Simulation summary

| crystal | space group | theory | remark | energy of formation [eV per atom] |
|---|---|---|---|---|
| Ba2SeH2 | P-3m1 | BLYP | - | -1.37 |
| Sc₆Ru₅ intermetallic | #71 | MACE-MPA-0 (machine-learned potential) | - | -0.48 |
| titanium iridium oxide Ti₃IrO | #63 | r2SCAN+rVV10 | doubtful: it includes the strain energy of another functional's geometry | -1.63 |
| Br₂Cl₂Cs₂I₂Ta | #69 | r2SCAN | - | -1.62 |
| Fe2PtNi4 | Cm | PBEsol | - | -0.06 |
| LaYMg₄Cd₂ intermetallic | #123 | r2SCAN+D3(BJ) | - | -0.18 |
| Ga8TeSe3S4 | Cm | r2SCAN+D3(BJ) | - | -0.70 |
| SnZnHg2S4 | P-42m | r2SCAN+rVV10 | doubtful: it includes the strain energy of another functional's geometry | -0.36 |
| CoAg | P3m1 | MACE-MPA-0 (machine-learned potential) | - | 0.27 |
| cobalt selenide Co₂Se₃ | #167 | HSE06 | doubtful: it includes the strain energy of another functional's geometry | -0.33 |
| calcium lead oxide CaPb₂O₅ | #2 | MACE-MPA-0+D3(BJ) (machine-learned potential) | - | -1.64 |
| Y₄Rh₂Au intermetallic | #166 | BEEF-vdW | doubtful: it includes the strain energy of another functional's geometry | -0.70 |
| silver aluminum indium selenide Ag₄Al₃InSe₈ | #5 | PET-OMat-S (machine-learned potential) | - | -0.57 |
| Rh2NiAl3 | P4/mmm | PBEsol | - | -0.94 |
| AlAs₂Ga₃N₂ | #8 | r2SCAN | - | -0.31 |
| Hf₅NbPd₄Al₆ intermetallic | #38 | PET-OMAD-S (machine-learned potential) | - | -0.50 |